Calculated properties

[r2SCAN+rVV10] SrSmCuTe3 [#63]: electron mass (along a) = 0.29 m_e, electron mass (along c) = 0.93 m_e, electron mass (along b) = 0.99 m_e
[r2SCAN+U+rVV10] NiRh2F12 [#2]: elastic constant (C24) = 0.6 GPa, elastic constant (C25) = -1.2 GPa, elastic constant (C26) = -1.2 GPa, elastic constant (C34) = 1.3 GPa, elastic constant (C35) = -3.4 GPa, elastic constant (C36) = 2.9 GPa
[DFT (r2SCAN)] Ag2Cr2AsS6 [#12]: nearest neighbours (Cr–S) = 2.37 Å, nearest neighbours (Ag–S) = 2.38 Å, nearest neighbours (As–S) = 2.45 Å
[DFT (r2SCAN)] La3N2Se [#63]: magnetisation = 0.076 T, spin polarisation at Fermi level = 49 %
[DFT (r2SCAN)] BaPtGe [#198]: states at Fermi level with spin-orbit coupling = 0.21 per eV per atom
[DFT (r2SCAN)] ordered TaW0.5Mo0.5 [#123]: volume = 16.7 Å³/atom
[r2SCAN+rVV10] Sc2PuCl6 [#12]: net magnetic moment = 0.00 μB/atom
[DFT (r2SCAN)] Sr(NO3)2 [Pa-3]: distance to the next valence band = 0.00 eV